First-principles data

- melt-quenched amorphous InGaZnO₄ (quench rate 270 K/ps), O atom (neighbours Zn at 2.07 Å (which has 4 O), In at 2.12 Å (6 O), In at 2.15 Å (6 O), In at 2.17 Å (5 O)), pristine, quenched model 5, 1 eV broadening, energies calibrated against the measured ZnO peak: r2SCAN with half a core hole (remark: not checked against measurements; a learned potential made the glass) O K-edge XANES peak height (absolute cross section, peak 1 of 3) 1.12 Mb, O K-edge XAS peak cross-section (peak 2 of 3) 0.91 Mb, σ_peak (O K-edge XAS, peak 3 of 3) 1.01 Mb
- amorphous gallium zinc oxide with an atomic Ga:Zn ratio of 2:1, O atom (neighbours Ga at 1.81 Å (which has 4 O), Zn at 1.90 Å (4 O), Zn at 1.90 Å (4 O); 3.13 Å from the defect) at an O vacancy (charge +2; the missing O was bonded to 2 Ga and 2 Zn; nearest metals Ga at 2.1 Å, Zn at 2.2 Å, Ga at 2.4 Å, Ga at 3.5 Å and Zn at 3.5 Å), 1 eV line broadening, absolute energy scale set by the measured peak of ZnO: r2SCAN with half a core hole (remark: not checked against measurements; a learned potential made the glass; includes a lasting rearrangement of the glass) σ_peak of the O K-edge absorption (single peak) 1.55 Mb
- amorphous In-Ga-Zn-O (In:Ga:Zn = 3:2:1), O atom (neighbours Ga at 1.83 Å (which has 4 O), Zn at 2.12 Å (5 O), In at 2.19 Å (5 O), Zn at 2.21 Å (5 O)), pristine, quenched model 8, 1 eV broadening, energies calibrated against the measured ZnO peak: r2SCAN with half a core hole (remark: not checked against measurements; a learned potential made the glass) O K-edge XANES peak height (absolute cross section, peak 1 of 2) 1.38 Mb, O K-edge XAS peak cross-section (peak 2 of 2) 0.57 Mb
- amorphous indium gallium oxide with an atomic In:Ga ratio of 1:5, O atom (neighbours Ga at 1.81 Å (which has 4 O), Ga at 1.86 Å (4 O), Ga at 1.93 Å (5 O)), pristine, quenched model 5, 1 eV broadening, energies calibrated against the measured ZnO peak: LAK with a full core hole on r2SCAN geometries (remark: not checked against measurements; a learned potential made the glass) O K-edge XANES peak height (absolute cross section, peak 1 of 3) 1.12 Mb, O K-edge XAS peak cross-section (peak 2 of 3) 0.97 Mb, σ_peak (O K-edge XAS, peak 3 of 3) 0.48 Mb
- amorphous In-Zn oxide (In:Zn = 1:2), O atom (of a hydroxyl; neighbours Zn at 1.88 Å (which has 4 O), In at 2.13 Å (5 O); H at 1.016 Å; 1.02 Å from the defect) at interstitial H (charge +1; as a hydroxyl; nearest metals Zn at 2.3 Å, In at 2.7 Å, Zn at 2.8 Å, In at 2.9 Å and Zn at 3.0 Å), 1 eV broadening, energy scale calibrated to ZnO's measured peak: LAK with a full core hole on r2SCAN geometries (remark: not checked against measurements; a learned potential made the glass; includes a lasting rearrangement of the glass) O K-edge XANES peak height (absolute cross section, peak 1 of 3) 0.76 Mb, O K-edge XAS peak cross-section (peak 2 of 3) 1.15 Mb, σ_peak (O K-edge XAS, peak 3 of 3) 0.54 Mb
- amorphous indium zinc oxide with an atomic In:Zn ratio of 1:3, O atom (neighbours Zn at 1.92 Å (which has 4 O), Zn at 1.94 Å (5 O), In at 2.12 Å (5 O), In at 2.23 Å (6 O)), pristine, quenched model 7, 1 eV broadening, energies calibrated against the measured ZnO peak: LAK with a full core hole on r2SCAN geometries (remark: not checked against measurements; a learned potential made the glass) O K-edge XANES peak height (absolute cross section, peak 1 of 2) 0.99 Mb, O K-edge XAS peak cross-section (peak 2 of 2) 0.93 Mb